Relaxed structures from a DFT study of O on As's site at the Ga core of the Frank partial of vacancy type in GaAs (F-43m)

They can include metastable forms and reference structures, such as a clean host or a free molecule. Learned potentials proposed many of the starting structures, and made any amorphous part.

The defect in the dipole's cell (As307Ga308O, net moment 1 μB), relaxed in r2SCAN:
616
Lattice="21.3215 -21.2769 -1.8854 20.0624 21.2769 1.9412 0 0 16.0337" pbc="T T T"
As 23.972 -11.872 0.048
Ga 26.294 -11.033 0.029
As 26.301 -8.57 0.033
Ga 28.548 -7.591 0.01
As 33.07 -7.45 0.035
Ga 7.866 -6.637 0.04
As 28.53 -5.173 0.026
Ga 24.04 -4.503 0.044
As 7.915 -4.171 0.031
Ga 30.566 -3.823 0.037
As 35.28 -3.732 0.048
Ga 10.28 -3.616 -0.037
Ga 3.353 -2.959 0.028
As 24.165 -2.051 0.045
Ga 29.542 -1.627 0.001
Ga 26.439 -1.119 0.028
As 3.493 -0.475 0.04
As 37.701 -0.354 0.042
As 19.094 -18.343 0.077
Ga 21.487 -17.58 0.085
As 21.58 -15.117 0.066
Ga 23.941 -14.338 0.057
Ga 16.934 -14.104 0.063
As 16.995 -11.64 0.063
Ga 19.346 -10.946 0.059
Ga 12.43 -10.411 0.068
As 19.386 -8.493 0.06
As 12.446 -7.958 0.082
Ga 21.712 -7.74 0.051
Ga 14.814 -7.394 0.054
Ga 35.273 -6.259 0.054
As 21.734 -5.287 0.054
As 14.849 -4.963 0.057
Ga 17.194 -4.329 0.065
Ga 37.636 -2.851 0.053
As 17.248 -1.909 0.089
Ga 19.562 -1.174 0.07
Ga 12.698 -0.596 0.09
Ga 14.957 2.118 0.217
As 12.602 1.739 0.861
Ga 9.476 7.569 1.797
As 32.027 3.494 1.91
As 7.363 6.18 1.937
As 14.09 7.656 1.927
As 9.536 10.029 1.878
Ga 11.685 11.337 1.917
Ga 27.462 -14.292 2.033
As 27.477 -11.787 2.038
Ga 29.687 -10.618 2.015
As 29.763 -8.154 2.032
Ga 25.155 -7.759 2.038
As 8.961 -7.571 2.049
Ga 31.889 -6.777 2.04
As 25.16 -5.304 2.045
Ga 27.417 -4.37 2.029
As 31.888 -4.264 2.037
As 4.503 -3.842 2.031
Ga 6.891 -3.171 2.039
Ga 34.049 -2.936 2.044
As 27.74 -1.934 2.043
Ga 23.005 -1.247 2.047
As 7.162 -0.666 2.03
As 34.054 -0.299 2.027
Ga 4.809 0.31 2.022
Ga 38.944 0.453 2.043
Ga 31.869 1.005 2.013
As 22.998 1.182 2.049
As 4.969 2.812 2.005
Ga 7.381 3.603 2.012
Ga 34.458 4.036 1.964
As 25.234 4.346 2.037
As 18.543 4.523 2.048
Ga 20.829 5.306 2.027
As 34.629 6.511 1.999
As 27.727 7.421 2.008
As 20.841 7.744 2
Ga 30.122 7.861 2.008
Ga 23.147 8.488 2.007
Ga 16.332 8.584 1.969
As 30.123 10.313 1.99
As 23.185 10.926 1.987
As 16.306 11.026 1.953
Ga 25.523 11.602 1.986
Ga 18.609 11.867 1.969
As 25.565 14.047 1.976
As 18.637 14.323 1.956
Ga 20.975 15.104 1.967
As 21.044 17.563 1.957
As 22.674 -18.41 2.092
Ga 17.905 -17.489 2.065
As 25.118 -15.151 2.063
As 18.05 -15.012 2.067
Ga 20.418 -14.278 2.069
As 20.477 -11.814 2.062
As 13.547 -11.334 2.064
Ga 22.816 -11.044 2.052
Ga 15.901 -10.715 2.068
As 22.845 -8.583 2.052
As 15.925 -8.266 2.07
Ga 18.273 -7.62 2.064
Ga 11.311 -6.966 2.057
As 18.301 -5.184 2.069
As 11.327 -4.486 2.063
Ga 20.616 -4.451 2.059
Ga 13.736 -4.115 2.063
As 20.698 -2.014 2.061
As 13.707 -1.72 2.071
Ga 16.084 -1.075 2.08
As 16.259 1.317 2.094
Ga 25.309 1.934 2.052
Ga 18.525 2.093 2.066
Ga 13.99 5.261 2.133
Ga 27.445 5.094 2.382
As 11.567 4.75 2.529
As 12.748 1.496 3.382
As 10.851 6.883 3.674
Ga 12.897 8.279 3.913
As 12.892 10.713 3.927
As 15.149 14.25 3.945
As 17.502 17.599 3.946
As 19.961 20.875 3.943
Ga 26.278 -11.039 4.042
As 26.284 -8.577 4.045
As 12.451 -7.936 4.04
Ga 28.516 -7.577 4.028
As 33.074 -7.461 4.041
As 28.505 -5.176 4.038
Ga 30.564 -3.875 4.048
As 35.281 -3.734 4.045
Ga 3.353 -2.966 4.029
Ga 29.542 -1.701 3.995
As 3.494 -0.482 3.999
As 37.699 -0.35 4.044
Ga 1.157 0.393 3.991
As 30.54 0.495 4.025
Ga 35.348 0.519 4.021
Ga 15.04 2.114 4.029
As 8.558 2.611 4.044
As 35.565 3.053 3.982
Ga 3.748 3.647 3.989
Ga 31.151 4.491 3.994
As 31.209 6.942 4.015
Ga 33.577 7.486 4.011
As 24.259 7.631 4.016
As 17.436 7.779 3.994
Ga 26.588 8.3 4.032
Ga 19.728 8.587 4.007
As 26.642 10.723 3.992
As 19.746 11.034 3.981
Ga 29.02 11.25 3.996
Ga 15.131 11.771 3.957
Ga 22.069 11.799 3.99
As 22.119 14.253 3.975
Ga 24.471 14.965 3.983
Ga 17.465 15.129 3.958
Ga 19.87 18.398 3.955
As 19.087 -18.342 4.076
Ga 21.482 -17.585 4.091
As 21.575 -15.12 4.076
Ga 23.936 -14.345 4.069
Ga 16.944 -14.105 4.073
As 23.961 -11.878 4.059
As 17.002 -11.641 4.069
Ga 19.349 -10.949 4.068
Ga 12.44 -10.388 4.054
As 19.382 -8.5 4.067
Ga 21.706 -7.756 4.059
Ga 14.817 -7.368 4.08
Ga 7.864 -6.64 4.057
Ga 35.274 -6.262 4.057
As 21.714 -5.311 4.062
As 14.842 -4.933 4.09
Ga 24.015 -4.545 4.052
Ga 17.193 -4.323 4.074
As 7.905 -4.174 4.061
Ga 37.635 -2.849 4.059
As 24.094 -2.111 4.06
As 17.249 -1.905 4.065
Ga 19.563 -1.167 4.056
Ga 26.361 -1.249 4.051
Ga 12.705 -0.788 4.13
Ga 8.243 0.107 4.147
As 26.385 1.137 4.07
As 19.567 1.264 4.095
Ga 21.865 2.014 4.059
As 28.764 4.076 4.071
As 21.896 4.45 4.051
As 15.171 4.508 4.094
Ga 24.184 5.208 4.093
Ga 17.432 5.346 4.052
Ga 10.272 -3.646 4.169
Ga 11.038 3.099 4.252
As 10.35 -1.231 4.811
Ga 28.604 1.772 4.817
Ga 9.558 7.333 5.793
As 9.598 9.884 5.836
As 7.347 6.145 5.901
As 13.996 7.528 5.948
Ga 11.684 11.317 5.926
Ga 27.494 -14.314 6.047
As 27.487 -11.805 6.036
Ga 29.716 -10.666 5.96
As 29.773 -8.185 6.006
Ga 31.892 -6.786 6.041
Ga 27.414 -4.379 6.049
As 31.896 -4.271 6.049
As 4.47 -3.86 6.043
As 27.748 -1.949 6.048
As 34.129 -0.337 6.037
Ga 4.664 0.332 6.026
Ga 38.952 0.452 6.049
Ga 31.941 0.866 6.021
As 4.949 2.816 5.994
As 32.15 3.411 5.991
Ga 7.376 3.598 6.016
Ga 34.524 4.023 6.009
As 25.332 4.336 6.049
As 34.647 6.511 6.014
As 27.712 7.456 6.026
As 20.852 7.736 6.01
Ga 30.107 7.893 6.015
Ga 16.248 8.516 5.992
Ga 23.157 8.489 6.024
As 30.134 10.34 6.003
As 23.186 10.926 5.998
As 16.284 10.98 5.968
Ga 25.527 11.594 6.008
Ga 18.59 11.843 5.983
As 25.565 14.04 5.992
As 18.627 14.306 5.967
Ga 20.968 15.095 5.976
As 21.041 17.557 5.962
As 22.679 -18.407 6.103
Ga 17.935 -17.489 6.085
As 25.132 -15.152 6.073
As 18.058 -15.01 6.08
Ga 20.42 -14.277 6.079
As 20.478 -11.813 6.073
As 13.539 -11.314 6.07
Ga 22.814 -11.044 6.065
Ga 15.901 -10.727 6.073
As 22.842 -8.585 6.064
As 15.927 -8.284 6.073
Ga 25.152 -7.762 6.052
As 8.976 -7.574 6.06
Ga 18.271 -7.627 6.073
Ga 11.361 -7.089 6.072
As 25.155 -5.31 6.056
As 18.293 -5.192 6.076
As 11.413 -4.665 6.08
Ga 20.606 -4.462 6.067
Ga 13.748 -4.01 6.098
Ga 6.837 -3.172 6.059
Ga 34.072 -2.955 6.051
As 20.656 -2.027 6.071
As 13.856 -1.567 6.138
Ga 22.964 -1.264 6.062
Ga 16.205 -1.032 6.087
As 6.919 -0.648 6.079
As 22.939 1.164 6.064
As 16.06 1.37 6.135
Ga 25.215 1.905 6.062
Ga 18.391 2.108 6.086
As 18.506 4.534 6.081
Ga 13.899 5.078 6.085
Ga 27.652 5.061 6.051
Ga 20.799 5.296 6.064
As 12.114 3.432 6.391
As 10.377 -1.188 7.341
Ga 28.617 1.813 7.287
As 10.705 6.875 7.85
Ga 12.824 8.213 7.94
As 12.875 10.673 7.937
Ga 26.29 -11.042 8.046
Ga 28.54 -7.615 8.027
As 28.517 -5.206 8.042
As 7.915 -4.171 8.049
Ga 10.28 -3.615 7.981
Ga 3.353 -2.959 8.046
Ga 29.544 -1.705 8.038
Ga 26.36 -1.237 8.035
Ga 8.316 0.209 7.967
Ga 1.155 0.396 8.03
As 30.546 0.492 8.022
Ga 35.362 0.513 8.048
As 26.402 1.147 8.047
As 8.59 2.822 8.038
As 35.618 3.045 8.012
Ga 3.764 3.647 7.999
As 28.745 4.113 8.008
Ga 31.132 4.486 7.979
Ga 24.22 5.195 8.04
As 31.213 6.942 8.007
Ga 33.575 7.5 8.012
As 24.269 7.622 8.025
As 17.449 7.778 7.994
Ga 26.603 8.283 8.046
Ga 19.74 8.582 8.008
As 26.641 10.709 8.017
As 19.75 11.029 7.99
Ga 29.013 11.252 8.008
Ga 15.108 11.763 7.961
Ga 22.072 11.791 8.002
As 15.143 14.248 7.952
As 22.111 14.244 7.985
Ga 24.462 14.948 7.996
Ga 17.461 15.131 7.964
As 17.504 17.602 7.952
Ga 19.875 18.403 7.964
As 19.986 20.88 7.951
As 19.095 -18.343 8.097
Ga 21.486 -17.581 8.103
As 21.577 -15.118 8.084
Ga 23.939 -14.342 8.075
Ga 16.948 -14.099 8.084
As 23.968 -11.877 8.066
As 17.003 -11.635 8.081
Ga 19.349 -10.948 8.077
Ga 12.435 -10.399 8.086
As 26.292 -8.583 8.051
As 19.381 -8.499 8.077
As 12.45 -7.948 8.101
Ga 21.704 -7.756 8.069
As 33.071 -7.454 8.051
Ga 14.818 -7.388 8.072
Ga 7.866 -6.637 8.058
Ga 35.273 -6.262 8.069
As 21.711 -5.311 8.071
As 14.85 -4.958 8.076
Ga 24.011 -4.546 8.06
Ga 17.195 -4.327 8.084
Ga 30.564 -3.884 8.053
As 35.284 -3.735 8.063
Ga 37.639 -2.852 8.069
As 24.095 -2.111 8.061
As 17.245 -1.908 8.107
Ga 19.557 -1.174 8.089
Ga 12.7 -0.596 8.108
As 3.492 -0.475 8.056
As 37.709 -0.355 8.058
As 19.568 1.257 8.062
Ga 21.862 2.015 8.069
Ga 10.707 4.374 8.145
As 21.923 4.449 8.056
As 15.12 4.521 8.129
Ga 17.396 5.348 8.098
Ga 14.961 2.117 8.237
As 12.605 1.738 8.879
Ga 9.474 7.568 9.813
As 14.088 7.657 9.944
As 9.533 10.029 9.895
Ga 11.684 11.334 9.933
Ga 29.687 -10.622 10.035
Ga 27.414 -4.388 10.046
As 4.503 -3.843 10.048
As 27.727 -1.955 10.042
As 7.161 -0.666 10.047
As 34.071 -0.307 10.045
Ga 4.808 0.312 10.039
Ga 31.887 0.987 10.027
As 4.965 2.814 10.02
As 32.173 3.47 9.983
Ga 7.378 3.604 10.027
Ga 34.552 4.033 10.014
Ga 27.645 4.948 10.016
As 7.361 6.18 9.954
As 34.653 6.519 10.015
As 27.732 7.369 10.025
As 20.852 7.739 10.026
Ga 30.111 7.87 10.015
Ga 23.164 8.476 10.031
Ga 16.331 8.584 9.988
As 30.13 10.322 10.008
As 23.191 10.917 10.011
As 16.306 11.026 9.97
Ga 25.535 11.581 10.027
Ga 18.608 11.867 9.986
As 25.568 14.033 10.004
As 18.636 14.323 9.973
Ga 20.975 15.105 9.985
As 21.044 17.563 9.974
As 22.673 -18.409 10.112
Ga 17.927 -17.491 10.102
As 25.117 -15.152 10.081
As 18.054 -15.013 10.091
Ga 20.42 -14.279 10.09
Ga 27.461 -14.294 10.051
As 20.476 -11.815 10.082
As 27.476 -11.789 10.057
As 13.55 -11.334 10.079
Ga 22.816 -11.048 10.072
Ga 15.902 -10.714 10.084
As 22.842 -8.588 10.071
As 15.925 -8.266 10.088
As 29.762 -8.158 10.051
Ga 25.153 -7.768 10.058
As 8.959 -7.572 10.066
Ga 18.272 -7.622 10.082
Ga 11.31 -6.968 10.076
Ga 31.892 -6.786 10.06
As 25.154 -5.315 10.061
As 18.298 -5.185 10.088
As 11.328 -4.487 10.082
Ga 20.612 -4.455 10.078
As 31.897 -4.277 10.055
Ga 13.736 -4.115 10.082
Ga 6.89 -3.171 10.056
Ga 34.057 -2.939 10.059
As 20.688 -2.018 10.082
As 13.709 -1.72 10.09
Ga 22.991 -1.25 10.069
Ga 16.085 -1.074 10.102
Ga 38.947 0.454 10.061
As 22.994 1.178 10.07
As 16.262 1.318 10.117
Ga 25.301 1.948 10.061
Ga 18.529 2.093 10.091
As 25.313 4.356 10.052
As 18.559 4.523 10.08
Ga 20.852 5.3 10.075
Ga 13.99 5.261 10.152
As 11.567 4.75 10.545
As 12.747 1.496 11.4
As 10.849 6.884 11.69
Ga 12.894 8.28 11.929
As 12.89 10.715 11.945
Ga 28.516 -7.578 12.047
Ga 3.352 -2.963 12.044
Ga 29.534 -1.707 12.019
Ga 26.366 -1.237 12.05
As 3.493 -0.479 12.016
Ga 1.156 0.394 12.009
As 30.547 0.482 12.034
Ga 35.356 0.514 12.042
Ga 15.039 2.116 12.048
As 35.601 3.047 12.034
Ga 3.747 3.646 12.007
As 28.775 4.122 12.005
Ga 31.156 4.478 11.986
As 31.216 6.938 12.018
Ga 33.577 7.486 12.019
As 24.285 7.611 12.038
As 17.436 7.78 12.011
Ga 26.633 8.212 12.049
Ga 19.729 8.587 12.023
As 26.656 10.661 12.028
As 19.746 11.035 11.998
Ga 29.015 11.25 12.005
Ga 15.128 11.772 11.972
Ga 22.07 11.797 12.006
As 15.148 14.25 11.961
As 22.119 14.252 11.992
Ga 24.473 14.964 12.001
Ga 17.464 15.129 11.974
As 17.502 17.599 11.963
Ga 19.87 18.398 11.972
As 19.963 20.875 11.961
As 19.096 -18.344 12.109
Ga 21.488 -17.585 12.117
As 21.577 -15.121 12.097
Ga 23.938 -14.345 12.089
Ga 16.936 -14.108 12.094
As 23.962 -11.878 12.079
As 16.995 -11.646 12.087
Ga 19.344 -10.952 12.087
Ga 26.278 -11.04 12.062
Ga 12.438 -10.397 12.069
As 26.284 -8.577 12.066
As 19.379 -8.502 12.085
As 12.45 -7.944 12.058
Ga 21.705 -7.757 12.077
As 33.075 -7.462 12.064
Ga 14.814 -7.373 12.099
Ga 7.863 -6.642 12.073
Ga 35.275 -6.263 12.075
As 21.715 -5.311 12.08
As 28.504 -5.177 12.06
As 14.842 -4.936 12.11
Ga 24.016 -4.544 12.067
Ga 17.193 -4.325 12.095
As 7.904 -4.175 12.078
Ga 30.564 -3.878 12.055
As 35.283 -3.736 12.063
Ga 37.638 -2.851 12.077
As 24.1 -2.108 12.074
As 17.252 -1.905 12.087
Ga 19.567 -1.166 12.08
Ga 12.704 -0.788 12.148
As 37.705 -0.353 12.064
As 26.394 1.146 12.078
As 19.579 1.266 12.119
Ga 21.88 2.018 12.082
As 8.556 2.61 12.059
As 15.171 4.509 12.113
As 21.971 4.45 12.086
Ga 24.294 5.184 12.105
Ga 17.432 5.346 12.072
Ga 10.272 -3.647 12.187
Ga 8.242 0.107 12.163
Ga 11.035 3.098 12.266
Ga 28.628 1.831 12.721
As 10.349 -1.232 12.827
Ga 9.558 7.332 13.811
As 7.348 6.145 13.919
As 9.598 9.884 13.856
Ga 11.684 11.316 13.946
Ga 29.717 -10.663 13.979
As 29.775 -8.181 14.025
Ga 4.664 0.332 14.043
Ga 31.937 0.871 14.035
As 4.949 2.816 14.011
As 32.131 3.404 13.99
Ga 7.376 3.598 14.033
Ga 34.512 4.025 14.038
As 34.635 6.504 14.028
As 13.993 7.529 13.964
As 20.856 7.733 14.023
Ga 30.109 7.903 14.01
Ga 16.245 8.518 14.005
Ga 23.161 8.486 14.022
As 30.131 10.343 14.012
As 23.189 10.923 14.011
As 16.281 10.981 13.984
Ga 25.533 11.581 14.012
Ga 18.587 11.845 13.996
As 25.566 14.031 14.006
As 18.626 14.307 13.983
Ga 20.966 15.096 13.991
As 21.041 17.558 13.978
As 22.685 -18.408 14.124
Ga 17.923 -17.489 14.108
As 25.136 -15.152 14.091
As 18.053 -15.011 14.098
Ga 20.417 -14.276 14.097
Ga 27.496 -14.314 14.065
As 20.477 -11.812 14.091
As 27.49 -11.803 14.054
As 13.498 -11.371 14.085
Ga 22.814 -11.041 14.083
Ga 15.87 -10.761 14.09
As 22.844 -8.58 14.081
As 15.911 -8.309 14.09
Ga 25.153 -7.754 14.071
As 8.975 -7.579 14.076
Ga 18.259 -7.639 14.09
Ga 11.36 -7.093 14.088
Ga 31.89 -6.777 14.06
As 25.16 -5.299 14.073
As 18.292 -5.201 14.095
As 11.412 -4.668 14.097
Ga 20.607 -4.463 14.086
Ga 27.416 -4.363 14.068
As 31.889 -4.26 14.066
Ga 13.747 -4.011 14.115
As 4.469 -3.856 14.056
Ga 6.836 -3.172 14.075
Ga 34.07 -2.957 14.066
As 20.672 -2.026 14.091
As 27.753 -1.929 14.053
Ga 22.985 -1.258 14.084
Ga 16.204 -1.032 14.105
As 6.919 -0.648 14.096
As 34.122 -0.339 14.055
Ga 38.954 0.451 14.07
As 22.969 1.169 14.084
Ga 25.248 1.912 14.094
Ga 18.393 2.109 14.102
As 25.466 4.329 14.104
As 18.518 4.535 14.094
Ga 27.877 4.916 14.131
Ga 13.892 5.079 14.099
Ga 20.817 5.292 14.065
As 27.753 7.346 14.088
As 13.856 -1.568 14.156
As 16.062 1.37 14.152
As 12.11 3.432 14.405
Ga 28.703 2.084 15.177
As 10.376 -1.188 15.357
O 28.966 4.016 15.52
Ga 30.854 4.408 15.867
As 10.706 6.874 15.867
Ga 8.316 0.209 15.984
Ga 1.157 0.395 16.048
As 30.504 0.605 16.035
As 35.596 3.044 16.036
Ga 3.768 3.647 16.018
Ga 24.236 5.207 16.012
As 31.111 6.865 16.008
Ga 33.511 7.423 16.027
As 24.259 7.628 16.038
As 17.446 7.78 16.006
Ga 12.824 8.213 15.958
Ga 26.591 8.27 16.028
Ga 19.736 8.585 16.014
As 12.876 10.673 15.956
As 26.643 10.698 16.026
As 19.747 11.032 16.002
Ga 29.013 11.247 16.019
Ga 15.108 11.763 15.978
Ga 22.068 11.794 16.009
As 15.143 14.249 15.971
As 22.11 14.246 15.998
Ga 24.46 14.954 16.003
Ga 17.461 15.131 15.982
As 17.504 17.602 15.971
Ga 19.876 18.402 15.981
As 19.987 20.879 15.97
Ga 35.351 0.513 16.066
As 19.575 1.259 16.075
As 26.52 1.291 16.079
Ga 21.871 2.014 16.077
As 8.589 2.821 16.055
As 21.939 4.449 16.061
As 15.114 4.522 16.139
Ga 17.388 5.349 16.101
Ga 10.706 4.372 16.162
